* amorphous indium gallium zinc oxide with an atomic ratio of In:Ga:Zn = 2:1:2, O atom (neighbours Ga at 1.87 Å (which has 4 O), Zn at 2.04 Å (4 O), In at 2.14 Å (5 O), In at 2.38 Å (6 O)), melt-quench model no. 5, without defects: r2SCAN meta-GGA (remark: not checked against measurements; a learned potential made the glass) initial-state chemical shift of the O 1s binding energy from its mean in the defect-free film 0.68 eV
* molybdenite (molybdenum disulfide) (P6$_3$/mmc, #194), C-on-S substitution next to a Se-on-S substitution, 2H polytype, at the measured lattice, charge 0, C3v symmetry, local vibrational mode: the 2nd highest of 3: r2SCAN meta-GGA ¹²C→¹³C isotope shift of the harmonic frequency for the defect's C atom -19.4 cm⁻¹
* Si2N2O (Cmc21), Al on Si's site next to N on O's site, charge 0, spin 1, about C1 symmetry, nucleus: Si with 4 N at 1.69 to 1.75 Å, 1.75 Å from the atom with the most spin: HSE06 hybrid DFT (remark: the isotropic part lacks core polarization) isotropic part of the ²⁹Si hyperfine tensor 24.9 MHz, ²⁹Si anisotropic HFCC A$_{aniso}$ (A∥ = A$_{iso}$ + 2A_aniso) -0.51 MHz
* a-SiO$_2$ with an areal fluorine density of 4.1×10¹⁴ cm⁻², ligand transfer F* + HI → I* + HF, which hands I to a top Si atom (originally bonded to 3 O and 1 F), 1.45 nm^2 surface supercell: r2SCAN+rVV10 (remark: one patch of a glass that a learned potential made; the surface is metastable, as it has a lower form) q$_{Bader}$(Si, reacting atom) at the TS 3.20 e, q$_{Bader}$(F, reacting atom) at the TS -0.79 e, q$_{Bader}$(H, reacting atom) at the TS 0.59 e, q$_{Bader}$(I, reacting atom) at the TS -0.46 e
* amorphous In-Ga oxide (In:Ga = 1:5), O atom (bonded to 3 Ga; 3.02 Å from the defect) at interstitial H (charge -1; as H on metal; nearest metals Ga at 1.6 Å, In at 2.1 Å, Ga at 3.0 Å, Ga at 3.0 Å and Ga at 3.3 Å): HSE06 on r2SCAN geometries (remark: such values missed their lab check; a learned potential made the glass; usually not the lowest form at this charge) ¹⁷O quadrupolar coupling constant C_Q 4.99 MHz
* bare Al(111), ordered monolayer of the sulfonic acid C12H26O3S (R-SO3H → RSO3* + ½ H2, R = dodecyl), 3.63 molecules per nm², 1 per cell: rev-vdW-DF2 (remark: not checked against measurements) surface work function prior to functionalisation 4.27 eV
* vacancy-compensated antipolar Pbca-HfO$_2$ (12.5 cation% Y, 6.25 cation% Ti, 3.12% of O sites vacant), relaxed lattice parameters and positions (zero stress), one Hf$_{26}$Y$_4$Ti$_2$O$_{62}$ SQS, no configurational averaging: HSE06 on r2SCAN+rVV10 geometries (remark: not checked against measurements) computed electronic band gap (counting any defect levels) 4.38 eV
* Si(110), with one H on each top Si atom, etch step Br2(g) → Br (on a further Si) + Br (on the site's own Si), with the surface's Si-Si parted, and Si-H formed (the first reaction of Br2 near the Si-H end group's bond of (*Si)(*SiH)2SiH), 1.25 nm² cell: RPBE//r2SCAN+rVV10 (remark: r2SCAN+rVV10 missed its lab check on barriers; a lower path may exist; another bond may react more easily) energy barrier from the adsorbed reactants to the transition state 0.86 eV, E(TS) − E(separated reactants) 0.85 eV, backward barrier 0.77 eV